According to r²SCAN, the (1 0 0) face of ordered W₀.₅Mo₀.₅O₃ in P2₁, monoclinic has a surface energy γ of 0.7 J/m².
According to r²SCAN, the (0001) surface of TiTaAuN in P63mc has a surface energy γ of 1.8 J/m².
According to r²SCAN, the (1 1 0) face of Lu₂AgZn in Fm3̄m, cubic has a surface energy γ of 1.2 J/m².
At the r²SCAN level, the (3-1-21) surface of Ca6SnTe7F42 in R3 (remark: perhaps lowered by a distortion) shows a surface energy γ of 0.2 J/m².
According to r²SCAN, the (001) surface of ScZr2V3N3 in P4/nmm has a surface energy γ of 1.4 J/m².
According to r²SCAN, the (1 0 0) face of bismuth sesquioxide in P2₁2₁2, orthorhombic (remark: perhaps lowered by a distortion) has a surface energy γ of 0.4 J/m².
At the r²SCAN level, the (3 1 0) face of YHf₂WRe₅ in Cmcm, orthorhombic shows a surface energy γ of 2.8 J/m².
At the r²SCAN level, the (0 1 1) face of Ba₅Ge₄S₃ in P2₁/m, monoclinic shows a surface energy γ of 0.4 J/m².
According to r2SCAN+rVV10, the (0 1 0) face of AgMg₃Pd(PO₄)₃ in C2/c, monoclinic has a surface energy γ of 1.0 J/m².
At the r2SCAN+rVV10 level, the (011̄5) face of MgHf₂N₂Se₂ in R3̄m, rhombohedral shows a surface energy γ of 0.9 J/m².
At the r²SCAN level, the (2-1-15) surface of W3TeS5 in P31m (remark: may be polar) shows a surface energy γ of 1.1 J/m².
According to r²SCAN, the (0 2 1) face of NaSr₁₅Ir₈Ta₈O₄₈ in P1, triclinic (remark: may be polar) has a surface energy γ of 1.6 J/m².